Calculated properties

1. intermetallic Ni2FeGa (P4/mmm): r²SCAN electrons per atom (filled shells, Ni 3d) 8.8, band centre from the Fermi level (filled shells, Ni 3d) -2.51 eV, electrons per atom (filled shells, Fe 3d) 6.6, band centre from the Fermi level (filled shells, Fe 3d) -3.39 eV, electrons per atom (filled shells, Ga 4s) 1.3, band centre from the Fermi level (filled shells, Ga 4s) -7.62 eV
2. cadmium chlorapatite (Cd5(PO4)3Cl): r²SCAN nearest neighbours (P–O) 1.53 Å, nearest neighbours (Cd–O) 2.23 Å, nearest neighbours (Cd–Cl) 2.57 Å
3. sodium cobalt chloride (Na2CoCl6) (P21/c): r2SCAN+U nearest neighbours (Co–Cl) 2.26 Å, nearest neighbours (Na–Cl) 2.81 Å
4. hcp Al: r²SCAN field gradient Vzz (Al) 0.11 ×10²¹ V/m², field gradient's asymmetry (Al) 0.00, quadrupole coupling size (Al) 0.384 MHz, highest NQR line (Al) 0.115 MHz
5. tantalum ruthenium silicide (TaRu3Si2) (P4/mmm): r²SCAN mean Bader charge (Ta) 1.10 e, mean Bader charge (Ru) -0.89 e, mean Bader charge (Si) 0.78 e
6. Ti2RhPtCu2Al2 (P-4m2): r²SCAN field gradient Vzz (Al) -0.20 ×10²¹ V/m², field gradient's asymmetry (Al) 0.75, quadrupole coupling size (Al) 0.707 MHz, highest NQR line (Al) 0.195 MHz
7. Y5Ru3 (I4/mcm): r²SCAN states at the Fermi level 0.80 per eV per atom
8. intermetallic PtIn3 (Pnma): r²SCAN reflectance (450 nm) 69 %, reflectance (550 nm) 69 %, reflectance (633 nm) 69 %, reflectance (650 nm) 69 %
9. intermetallic Sc3CuGa3 (C2/m): r²SCAN width of hyperbolic range 0.00 eV, mean interband ε2 from 800 to 2500 nm 39
10. intermetallic YbAuIn2 (Cmcm): r²SCAN permittivity at 633 nm (ε1) -2.6, permittivity at 633 nm (ε2) 24
11. intermetallic Hf2CoIrBi2 (Pm), Mössbauer hyperfine parameters of 193Ir: r²SCAN mean isomer shift against Ir metal 0.49 mm/s
12. sodium lanthanum gallium sulfide (NaLaGa4S8) (Fddd): r2SCAN shifted to the HSE06 gap refractive index at long wavelengths 2.29, electronic permittivity 5.26, refractive index at 589 nm 2.39, birefringence at long wavelengths 0.124, birefringence at 589 nm 0.142, Abbe number 18